Computed values

* Si dangling bond with threefold C back-bonding near the nitrided SiO2/4H-SiC interfaces on the polar c-plane faces, 0.7 Å into the 4H-SiC from interface 1, the Si face, (0001), of 4H-SiC against nitrided SiO2, total charge +1, reaction: Si-H + H in a bond of the channel → bare Si + H2: r²SCAN (remark: one path at one site in one model; the bonds that change differ from those named; the same calculation in HSE06 missed its lab check) forward barrier 0.59 eV, reverse barrier 1.09 eV, reaction energy (final less initial state) -0.50 eV
* •Si≡N3 defect near the interface of Si3N4 on polar-face GaN, 1.0 Å into the amorphous Si3N4 from interface 2, the N face, (000-1), of GaN against Si3N4, total charge 0, reaction: Si• + H2 → Si-H + H: HISS (remark: one path at one site in one model; not checked against measurements) forward barrier 0.57 eV
* near-interface oxygen vacancy in a-SiO2/a-InGaZnO4, structural model 2, 1.8 Å into the amorphous SiO2 from interface 1, total charge 0, reaction: Si-Si + H2O → Si-OH + H-Si: HISS (remark: one path at one site in one model; the bonds that change differ from those named; may include a change elsewhere in the stack; more than one step, with one saddle converged; not checked against measurements) forward barrier 0.55 eV, reverse barrier 3.11 eV
* a Si dangling bond (backed by two Ge and one Si) near the interface of HfO2/SiO2 on Si0.75Ge0.25(001) strained to Si, 0.6 Å into the Si0.75Ge0.25 from interface 4, the lower (001) face of Si0.75Ge0.25 against SiO2, total charge +1, reaction: Si-H + H in a bond of the channel → bare Si + H2: r²SCAN (remark: one path at one site in one model; a lower spin state wasn't relaxed; the same calculation in HSE06 missed its lab check) forward barrier 0.77 eV, reverse barrier 0.38 eV, reaction energy (final less initial state) 0.38 eV
* a Si dangling bond (backed by one Ge, one O and one Si) near the interface of HfO2/SiO2 on Si0.5Ge0.5(001) strained to Si, 0.7 Å into the Si0.5Ge0.5 from interface 1, the upper (001) face of Si0.5Ge0.5 against SiO2, total charge 0, reaction: Si• + H2O → Si-OH + H: HSE06 (remark: one path at one site in one model; the molecule starts bonded to another atom; the released atom ends up bonded, not free; not checked against measurements) forward barrier 2.03 eV
* normally bonded Si-Si pair close to the interface in SiO2-on-Si(001) model 3, 1.6 Å into the Si from interface 1, total charge 0, reaction: Si-Si + H2O → Si-OH + H-Si: r²SCAN (remark: one path at one site in one model; may include a change elsewhere in the stack; not checked against measurements) forward barrier 2.92 eV, reverse barrier 3.22 eV, reaction energy (final less initial state) -0.30 eV
* regular O site near the interface between amorphous InGaZnO4 and amorphous Al2O3 on top of it, 0.4 Å into the amorphous Al2O3 from interface 2, total charge +1, reaction: O-H → H on another O, sought towards the channel's middle: r²SCAN (remark: one path at one site in one model; the start is hardly a minimum; not checked against measurements) forward barrier 0.01 eV, reaction energy (final less initial state) -0.88 eV
* a Si dangling bond (backed by two Si and one O) near the interface of HfO2/SiO2 on Si(001), 0.6 Å into the Si from interface 1, the upper (001) face of Si against SiO2, total charge +1, reaction: Si-H + H in a bond of the channel → bare Si + H2: r²SCAN (remark: one path at one site in one model; the reactants have a lower arrangement; the same calculation in HSE06 missed its lab check) forward barrier 0.89 eV, reaction energy (final less initial state) 0.18 eV